First-principles data

ordered Ta0.5Nb0.5Mo4 (Cmmm), +2% biaxial strain parallel to (001), zero out-of-plane strain
functional: PBEsol
remark: doubtful
density of states within about 0.2 eV of the Fermi level: 0.501 states/eV per atom

AuPd (I4_1/amd)
functional: HSE06
density of states within about 0.2 eV of the Fermi level: 0.214 states/eV per atom

HfMoS2Te2 (P-3m1)
functional: optB88-vdW
remark: doubtful: it relaxed to a cell whose proportions differ from the given one's by over 8%
density of states within about 0.2 eV of the Fermi level: 0.528 states/eV per atom
largest spin moment on one atom: 0.000 μB

Al3Rh2 (P-3m1)
functional: HSE06
density of states within about 0.2 eV of the Fermi level: 0.486 states/eV per atom

BaYNi2Si2 (P4mm)
functional: PBEsol
density of states within about 0.2 eV of the Fermi level: 0.624 states/eV per atom
shear modulus (Hill average): 29.61 GPa
Young's modulus (Hill average): 72.94 GPa
elastic constant C11: 137.7 GPa
elastic constant C12: 27.21 GPa
elastic constant C13: 30.88 GPa

CoPd3Ni4 (P4/mmm)
functional: HSE06
remark: doubtful: the cell isn't fully relaxed
density of states within about 0.2 eV of the Fermi level: 0.417 states/eV per atom
spin polarisation near the Fermi level: -55.79 %
largest spin moment on one atom: 2.118 μB

TiMo2Pt (F-43m)
functional: PBEsol
density of states within about 0.2 eV of the Fermi level: 1.416 states/eV per atom
mean Fermi velocity: 2.448 10⁵ m/s
shear modulus (Hill average): 58.24 GPa
Young's modulus (Hill average): 161.7 GPa
elastic constant C11: 283.8 GPa
elastic constant C12: 220.8 GPa

NiSi2 (Fm-3m), uniaxially strained by +3% along [110], zero transverse strain
functional: vdW-DF2
density of states within about 0.2 eV of the Fermi level: 0.343 states/eV per atom
mean Fermi velocity: 7.168 10⁵ m/s
energy relative to the unstrained cell: 6.361 meV/atom
uniaxial stress, positive in tension: 4.504 GPa